Task: estimate the HSE06 ΔSCF on r²SCAN+rVV10 geometries result for a Ti atom (in C9H24N3Ti; bonded to 3 N, and to O of the surface) of the adsorbed product of the step O-H* + Ti(NEtMe)4 → O-Ti(NEtMe)3* + HNEtMe on hydroxylated anatase TiO₂(001) slab with 4.7 terminally bound OH per nm² of surface (adsorbed at a surface density of 0.78 × 10¹⁴ per cm²) (remark: not checked against measurements; the real surface's full reconstruction is left out; the product may have lower forms; less sure for a transition metal in a compound).
Answer: core-level Ti 2p3/2 binding-energy shift (relative to Ti bonded to 4 N in gaseous Ti(NEtMe)4) 0.41 eV

Q: What does RPBE ΔSCF on r²SCAN+rVV10 geometries give for a surface Ti atom (bonded to 5 N, and to Cl of the adsorbate; 0.1 Å below the adsorbate-free surface's top heavy atom; one of 3 alike) beside the adsorbed product of the step AlCl3 → AlCl2* + Cl* on clean TiN(100) surface (adsorbed at a surface density of 0.86 × 10¹⁴ per cm²) (remark: its lab check passed, but had no case like this; the product may have lower forms)?
A: The core-level Ti 2p3/2 binding-energy shift (relative to the substrate's own line) is 0.14 eV.

Task: estimate the PBEsol ΔSCF on r²SCAN+rVV10 geometries result for a surface Ti atom (bonded to H and 8 Si, and to Si of the adsorbate; 0.1 Å below the adsorbate-free surface's top heavy atom) beside intact adsorbed SiH2(NHtBu)2 on clean C54-TiSi₂(001) (adsorbed at a surface density of 0.64 × 10¹⁴ per cm²) (remark: its lab check passed, but had no case like this; the thin slab distorts; the surface is metastable, as it has a lower form; at best metastable, as a reacted form is lower).
Answer: core-level Ti 2p3/2 binding-energy shift (relative to the substrate's own line) 0.38 eV